Calculated properties

| formula | method | smallest cross-interface atomic separation [Å] | interface dipole Δ [eV] |
|---|---|---|---|
| P-3m1 SiTe2(0001) on Fm-3m Li2Se(111) | r2SCAN+rVV10 | 3.01 | 0.229 |
| film of Pmmn Ag<sub>3</sub>Sn(100) on P2<sub>1</sub>/m V<sub>2</sub>O<sub>5</sub>(001) | r2SCAN+rVV10 | 2.14 | -2.80 |
| P63/mmc Pt2B(0001) on Fd-3m Si(111), fit 2 | r2SCAN+rVV10 | 2.38 | 0.271 |
| film of P6/mmm FeSn(0001) on P-3m1 SrMg<sub>2</sub>Sb<sub>2</sub>(0001) | r2SCAN+rVV10 | 2.69 | 1.70 |
| film of P6<sub>3</sub>/mmc Ti<sub>2</sub>AlC(0001) on P-3m1 MgO<sub>2</sub>H<sub>2</sub>(0001), fit 2 | r2SCAN+rVV10 | 2.17 | 4.43 |
| film of P6<sub>3</sub>/mmc Ru(0001) on Pnma YAlO<sub>3</sub>(110) | r2SCAN+rVV10 | 2.11 | 1.41 |
| film of P6<sub>3</sub>/mmc Ti<sub>2</sub>AlN(0001) on Pca2<sub>1</sub> HfO<sub>2</sub>(100) | r2SCAN+rVV10 | 2.00 | 0.919 |
| film of P4<sub>2</sub>/mnm IrO<sub>2</sub>(100) on F-43m AlSb(110) | r2SCAN+rVV10 | 1.80 | 1.32 |
| film of Fm-3m Pt(100) on Fm-3m CaF<sub>2</sub>(111) | r2SCAN+rVV10 | 2.40 | 0.939 |
| I4/mmm BaO2(001) on Fd-3m Si(100) | r2SCAN+rVV10 | 1.70 | -3.67 |
| film of Fm-3m NdSe(100) on F-43m AlSb(110) | r2SCAN+rVV10 | 3.17 | -2.11 |
| Pmmn Cu3Ge(100) on P-31m PbSb2O6(11-20) | r2SCAN+rVV10 | 1.83 | -0.472 |
| film of R-3m Sb(0001) on F-43m ZnS(111)A, fit 2 | r2SCAN+rVV10 | 3.09 | -0.244 |
| film of Pm-3m MgAg(110) on P6<sub>3</sub>mc AlN(10-10) | r2SCAN+rVV10 | 2.16 | -0.0195 |
| film of Fm-3m Al(100) on Pnma CaTiO<sub>3</sub>(010) | r2SCAN+rVV10 | 1.82 | 2.78 |
| film of Pm-3n Nb<sub>3</sub>Ge(100) on P6<sub>3</sub>/mmc BN(0001), fit 2 | r2SCAN+rVV10 | 2.51 | 1.06 |